In-vacancy defect near the Al2O3–In0.5Ga0.5As(001) (cation-terminated) interface, 9.3 Å into the In0.5Ga0.5As from interface 2, the lower cation-terminated (001) face of In0.5Ga0.5As against Al2O3, at a site bonded to 4 As by hybrid DFT (HSE06) (remark: one site in one model; the defect moves or rebonds away from this site; this method missed its lab check) → +3/+1 CTL relative to the In0.5Ga0.5As VBM 0.11 eV, E_CBM(In0.5Ga0.5As) − ε(+3/+1) 0.41 eV, thermodynamic transition level ε(+3/+1) relative to the valence band maximum of amorphous Al2O3 1.98 eV, separation between the amorphous Al2O3 conduction-band edge and the +3/+1 trap level, EC − Et 3.46 eV, +1/-2 CTL relative to the In0.5Ga0.5As VBM 0.43 eV, E_CBM(In0.5Ga0.5As) − ε(+1/-2) 0.09 eV